Calculated properties

[PET-MAD-S 1.6+D3(BJ) (machine-learned potential)] MgCd2STe2 (space group P3m1, #156): formation energy = -0.78 eV/atom
[r2SCAN meta-GGA] In4GaAs4Sb (space group Imm2, #44): formation energy = -0.33 eV/atom